DFT results

We ran RPA, on RPBE's structures on a (0001)-oriented surface of Ba3Ir2O9 (barium iridium oxide) (R-3m) (sites: 1) and found that its RPA adsorption energy of CH3 is 0.02 eV.